First-principles data

Formula & System & Theory & Remark & Isotropic ¹H hyperfine coupling [MHz] & Principal ¹H hyperfine value (smallest in size) [MHz] & Principal ¹H hyperfine value (middle in size) [MHz] & Principal ¹H hyperfine value (largest in size) [MHz] \\
\hline
amorphous InGaZnO4 & H atom (neighbours Zn at 1.63 Å (which has 3 O), Zn at 1.74 Å (3 O); nearest O at 2.91 and 2.92 Å; H at 2.21 Å) at an O vacancy holding two H (charge +1; as two H on metals; the missing O was bonded to 1 Ga and 3 Zn; nearest metals Zn at 1.8 Å, Zn at 1.9 Å, Zn at 2.6 Å, Ga at 3.1 Å and In at 3.4 Å) & LAK on r²SCAN geometries & a learned potential made the glass; the structure isn't a minimum in HSE06; this form is never the stable one in HSE06 & 104 & 101 & 102 & 109 \\
amorphous In-Ga-Zn-O (In:Ga:Zn = 1:3:6) & H atom (neighbours Ga at 1.59 Å (which has 3 O), Zn at 1.72 Å (4 O); nearest O at 2.29 and 2.48 Å) at an O vacancy holding one H (charge 0; as H on metal; the missing O was bonded to 1 Ga and 3 Zn; nearest metals Zn at 1.6 Å, Zn at 1.7 Å, Zn at 1.8 Å, Zn at 3.5 Å and Zn at 3.5 Å) & HSE06 on r²SCAN geometries & not checked against measurements; a learned potential made the glass; this form is never the stable one in HSE06 & 13.2 & 11.8 & 12.0 & 15.9 \\
amorphous Ga-Zn oxide (Ga:Zn = 5:1) & H atom (neighbours Ga at 1.62 Å (which has 3 O), Zn at 1.79 Å (3 O); nearest O at 2.58 and 2.61 Å) at an O vacancy holding one H (charge 0; as H on metal; the missing O was bonded to 2 Ga and 1 Zn; nearest metals Ga at 1.8 Å, Ga at 2.0 Å, Zn at 2.4 Å, Ga at 3.1 Å and Ga at 3.1 Å) & HSE06 on r²SCAN geometries & not checked against measurements; a learned potential made the glass; this form is never the stable one in HSE06 & 5.1 & 2.8 & 3.5 & 9.1 \\
amorphous In-Ga-Zn-O (In:Ga:Zn = 1:3:2) & H atom (neighbours Zn at 1.68 Å (which has 3 O), Ga at 1.73 Å (3 O); nearest O at 2.58 and 2.83 Å) at an O vacancy holding one H (charge 0; as H on metal; the missing O was bonded to 2 Ga and 1 Zn; nearest metals Ga at 1.6 Å, Ga at 1.9 Å, Zn at 2.2 Å, Ga at 3.2 Å and Ga at 3.3 Å) & HSE06 on r²SCAN geometries & not checked against measurements; a learned potential made the glass; this form is never the stable one in HSE06 & 220 & 214 & 215 & 230 \\